Computed values

With r2SCAN+U+rVV10, we obtain for F6Sn2V (space group No. 12) an exfoliation energy (E_exf) of 23.6 meV/Å², an E_exfol/atom of 77 meV/atom and an exfoliation energy of the unrelaxed monolayer of 31.5 meV/Å².
Calculations on At2GeY2 (space group No. 166) with r2SCAN+rVV10 yield an exfoliation energy (E_exf) of 15.1 meV/Å², an E_exfol/atom of 47 meV/atom and a monolayer ionization energy of 4.53 eV.
With r2SCAN+rVV10, we obtain for GeS (germanium monosulfide) (space group No. 129) an exfoliation energy (E_exf) of 24.7 meV/Å², an E_exfol/atom of 91 meV/atom, an E_exf (lower-energy stacking) of 28.4 meV/Å², a monolayer ionization energy of 4.74 eV and an electron affinity E_EA of the free-standing monolayer of 3.19 eV.
With r2SCAN+rVV10, we obtain for Cl7OSc3 (space group No. 156) an exfoliation energy (E_exf) of 11.7 meV/Å², an E_exfol/atom of 46 meV/atom, a vacuum level shift ΔE_vac across the layer of 0.15 eV and a layer thickness z_max − z_min from atomic coordinates of 2.86 Å.
With r2SCAN+rVV10, we obtain for InGeTe3 (space group R-3) an exfoliation energy (E_exf) of 17.1 meV/Å², an E_exfol/atom of 76 meV/atom, a monolayer ionization energy of 5.54 eV and an electron affinity E_EA of the free-standing monolayer of 4.22 eV.
Calculations on Ta5Te2 (space group No. 139) with r2SCAN+rVV10 yield an exfoliation energy (E_exf) of 33.0 meV/Å², an E_exfol/atom of 56 meV/atom, a monolayer density of states at the Fermi level of 0.57 per eV per atom, a monolayer work function of 3.84 eV and a layer thickness z_max − z_min from atomic coordinates of 9.21 Å.
With r2SCAN+rVV10, we obtain for TaTe3V (space group No. 12) an exfoliation energy (E_exf) of 22.0 meV/Å², an E_exfol/atom of 78 meV/atom, a monolayer work function of 4.69 eV, a layer thickness z_max − z_min from atomic coordinates of 5.01 Å and a stacking period per layer in the parent crystal of 7.31 Å.
Calculations on MnSe4Ta (space group No. 12) with r2SCAN+rVV10 yield an exfoliation energy (E_exf) of 21.9 meV/Å², an E_exfol/atom of 81 meV/atom, a monolayer density of states at the Fermi level of 0.32 per eV per atom, a monolayer work function of 5.30 eV and a single-layer total magnetization of 3.87 μB per formula unit.
Calculations on CTe2V2 (space group No. 164) with r2SCAN+rVV10 yield an exfoliation energy (E_exf) of 26.5 meV/Å², an E_exfol/atom of 48 meV/atom, a monolayer density of states at the Fermi level of 0.40 per eV per atom, a monolayer work function of 4.46 eV and a layer thickness z_max − z_min from atomic coordinates of 5.88 Å.
Calculations on I6Li2Se (space group No. 148) with r2SCAN+rVV10 yield an exfoliation energy (E_exf) of 13.9 meV/Å², an E_exfol/atom of 69 meV/atom, a monolayer ionization energy of 6.62 eV and an electron affinity E_EA of the free-standing monolayer of 4.66 eV.
Calculations on AgIr2La4 (space group No. 166) with r2SCAN+rVV10 yield an exfoliation energy (E_exf) of 49.3 meV/Å², an E_exfol/atom of 109 meV/atom, an E_exf (lower-energy stacking) of 53.9 meV/Å², a monolayer density of states at the Fermi level of 0.77 per eV per atom and a monolayer work function of 2.76 eV.
With r2SCAN+rVV10, we obtain for BaPtSr3 (space group No. 107) an exfoliation energy (E_exf) of 57.8 meV/Å², an E_exfol/atom of 423 meV/atom, a vacuum level shift ΔE_vac across the layer of 0.16 eV, a layer thickness z_max − z_min from atomic coordinates of 5.97 Å and a strain ε of the layer when freed from the bulk of -2.4 %.
With r2SCAN+U+rVV10, we obtain for NiO2 (nickel dioxide) (space group No. 186) an exfoliation energy (E_exf) of 22.6 meV/Å², an E_exfol/atom of 50 meV/atom, a monolayer ionization energy of 9.14 eV and an electron affinity E_EA of the free-standing monolayer of 6.96 eV.
With r2SCAN+rVV10, we obtain for Se6Sn2Ti (space group No. 12) an exfoliation energy (E_exf) of 17.1 meV/Å², an E_exfol/atom of 70 meV/atom and an E_exf (lower-energy stacking) of 17.7 meV/Å².
Calculations on Ba2GePt (space group No. 160) with r2SCAN+rVV10 yield an exfoliation energy (E_exf) of 29.7 meV/Å², an E_exfol/atom of 128 meV/atom, a monolayer work function of 2.57 eV, a layer thickness z_max − z_min from atomic coordinates of 3.99 Å and a strain ε of the layer when freed from the bulk of 1.4 %.
Calculations on K(NH3)2Br (space group C2/c) with r2SCAN+rVV10 yield an exfoliation energy (E_exf) of 12.8 meV/Å², an E_exfol/atom of 23 meV/atom, an exfoliation energy of the unrelaxed monolayer of 17.6 meV/Å² and a monolayer ionization energy of 6.06 eV.